Calculated properties

## gaseous SiMe(OEt)3, name: triethoxy(methyl)silane
G0W0@ωB97X-D3(BJ)//ωB97X-D3(BJ) results
E<sub>B</sub> of occupied level 13 (numbered from the HOMO, degenerate levels grouped): 16.2 eV
E<sub>B</sub> of occupied level 14 (numbered from the HOMO, degenerate levels grouped): 16.7 eV
E<sub>B</sub> of occupied level 15 (numbered from the HOMO, degenerate levels grouped): 17.7 eV

## supported In_6 cluster on bare TiC(100), lowest-energy 3D or upright configuration
r2SCAN+rVV10 results
minimum In–In distance within the cluster: 2.99 angstrom
shortest distance to a surface C atom: 2.29 angstrom
Bader net charge on the supported cluster (positive = electron-deficient): 0.92 e
total Hirshfeld spin moment of the cluster: 0.0 Bohr magnetons
metal–support adhesion energy of the whole cluster, with the free cluster held in its adsorbed shape (positive if bound): 7.62 eV

## gas-phase dissociative electron attachment e⁻ + BMe2(SiMe3) → BMe2 + SiMe3⁻
PBE0-D3(BJ)//ωB97X-D3(BJ) results
remark: not checked against measurements
thermochemical threshold at 0 K: 2.76 eV

## reaction Ru(acac)* + H* → Ru* + Hacac* on Al/Ru-terminated RuAl(110), Hacac: acetylacetone (enol), acac: acetylacetonate
r2SCAN+rVV10//rev-vdW-DF2 results
remark: this method puts whole depositions too far uphill; the slab's lower magnetic state isn't used
ΔE<sub>rxn</sub> (species adsorbed separately): 0.93 eV

## fluorinated monoclinic HfO<sub>2</sub>(001) surface with 7.6 bridging F atoms per nm², Br atom (bonded to Hf of the surface) of reacted HBr (split into Br (on Hf) and H (on O)), areal coverage of 0.95 per square nanometer
PBEsol ΔSCF on r2SCAN+rVV10 geometries results
remark: not checked against measurements; one of several forms of this termination; the surface is metastable, as it has a lower form; other products may be lower
Br 3d5/2 XPS chemical shift referenced to the Br atom bonded to H in the free HBr molecule: -3.40 eV

## the reaction cyclo[CCHCHCHCH]* → CHCHCHCHC* on Si-terminated Mo5Si3(110)
r2SCAN+rVV10//rev-vdW-DF2 results
remark: not checked against measurements
ΔE<sub>rxn</sub> (species adsorbed separately): 0.04 eV

## the gas-phase protolysis Ru(NH2)Cl3 + NH3 → Ru(NH2)2Cl2 + HCl
PW6B95-D3(BJ)//ωB97X-D3(BJ) results
remark: the same calculation in ωB97M-V missed its lab check on activation energies; the saddle lies below the separated products
enthalpy of the singlet transition state relative to the separated reactants at 298 K: 9.8 kJ/mol

## amorphous Ga2O3, reaction Ga-O + H2S → Ga-SH + H-O of one molecule with one Ga-O bond, mean over 3 typical bonds
PBE0-D3(BJ) on r2SCAN+rVV10 geometries results
remark: the same calculation in r2SCAN+rVV10 missed its lab check on reaction energies; a learned potential made the glass; the search is unsure in glasses with a metal; many such bonds gave no path; at some sites the attacked bond doesn't fully break; at some sites it includes a lasting rearrangement of the glass
Δ<sub>r</sub>E relative to the infinitely separated molecule and glass, negative if exoergic: 1.27 eV

## scandium and vanadium co-doped o-HfO<sub>2</sub> (Pbcn), dopant contents 9.38% Sc and 9.38% V of cation sites, no applied stress, one SQS realization with cell contents Hf<sub>26</sub>Sc<sub>3</sub>V<sub>3</sub>O<sub>64</sub>
HSE06 on r2SCAN+rVV10 geometries results
remark: not checked against measurements
calculated band gap (counting any defect levels): 3.59 eV

## fluorinated wurtzite ZnO(10-10) with 11.9 F per nm², surface O atom (bonded to 2 Zn, and to Cl of the adsorbate; 1.6 Å below the adsorbate-free surface's top heavy atom) beside reacted ClF3 (split into ClF2 (on O and Zn) and F (on Zn)), areal coverage of 0.75 per square nanometer
r2SCAN ΔSCF on r2SCAN+rVV10 geometries results
remark: its lab check passed, but had no case like this; the surface is metastable, as it has a lower form; other products may be lower
initial-state contribution to the O 1s core-level shift relative to the substrate peak: 2.14 eV

## bare Si(100), with buckled dimers (p(2×2)), one impact of a neutral 25 eV Kr atom, incident along the normal, aimed at a point 0.1 Å from the highest Si atom, on a line that passes 0.10 Å from Si at the top and 1.82 Å from Si 1.4 Å below the top, slab at 0 K
r2SCAN molecular dynamics results
remark: not checked against measurements; one trajectory, not a mean
kinetic energy E<sub>k</sub> of Kr after scattering from the surface: 2.33 eV
E<sub>out</sub>/E<sub>in</sub> for reflected Kr: 9.3 %
polar exit angle θ<sub>f</sub> of scattered Kr, measured from the normal: 14 °
lab-frame scattering angle of reflected Kr w.r.t. its incident direction: 166 °

## α-cristobalite SiO2(101) with 4.9 single silanols per nm², band of the Hf-Cl stretch of Cl bonded to Hf (one mode per cell) at the reacting site after the step Hf-O-H* + HfCl4 → Hf-O-HfCl3* + HCl (earlier: HfCl4 binds at O-H and loses Cl as HCl, then H2O replaces the grafted group's Cl with OH, releasing HCl (three times)), 1.6 nm² cell
rev-vdW-DF2 results
remark: not checked against measurements; the product may have lower forms; less sure, as it couples to atoms that were held
infrared band strength per cell for out-of-plane polarisation: 0.4 km/mol

## InAs(110) surface, no adsorbates or surface termination groups, reaction MeOH → OMe* + H* (dissociative adsorption), 1.57 nm² simulation cell
r2SCAN+rVV10 results
remark: not checked against measurements
adsorption energy before reaction (negative if bound): -0.92 eV
ΔE<sub>rxn</sub> from the separated reactants to the product: 0.18 eV
energy of the product at the best site found, relative to the separated reactants: -0.17 eV

## O interstitial near the amorphous HfO<sub>2</sub>/amorphous In<sub>2</sub>O<sub>3</sub> interface, d = 2.3 Å from interface 2 into a-In<sub>2</sub>O<sub>3</sub>, first shell: 1 In / 1 O (charge +2), 3 In (charge -2)
HSE06 results
remark: one site in one model; one charge is only metastable; the glass itself may hold the carrier; the defect moves or rebonds away from this site; not converged with the cell's size; its depth differs with its charge; this method missed its lab check; includes rebonding
ΔQ = (Σ m<sub>i</sub> ΔR_i²)^½ between charge states 0 and -1: 19.0 amu^½ Å

## MoO2Cl2 adsorbed on bare tetragonal SrTiO3(001), TiO2-ended, coverage 0.83 per nm², reacted: split into MoO2 (on O and Ti) and 2 × Cl (on Ti), 2 Mo-Cl bonds opened
HSE06-D3//r2SCAN+rVV10 results
remark: not checked against measurements; the real surface's reconstruction is left out; other products may be lower
E<sub>ads</sub> for reactive adsorption from the gas phase (negative if exothermic): -3.73 eV

## a free-standing (110) film of 6 cation layers cut from tetragonal (P42/nmc) ZrO2, indexed on a 3.6 × 3.6 × 5.2 Å cell, with 1 HCl taken up on each face per 26 Å² cell
one-shot HSE06 on r2SCAN+rVV10 orbitals and geometries results
remark: not checked against measurements; it may have no barrier to the lower form; sensitive to the arrangement of H; only metastable; the k-mesh can miss a band edge
electron affinity from the bulk band edge for the surface with the higher vacuum level: 2.84 eV
electron affinity (EA) based on the bulk conduction band edge, on the side where the vacuum level is lower: 2.71 eV